1. K3P7 (#76): r2SCAN+rVV10 average Bader volume per K atom 22.9 Å3, average Bader volume per P atom 29.3 Å3
2. Ba8IrPtAu2 (#10): r²SCAN average Bader volume per Ba atom 42.6 Å3, average Bader volume per Ir atom 49.1 Å3, average Bader volume per Pt atom 49.3 Å3, average Bader volume per Au atom 54.0 Å3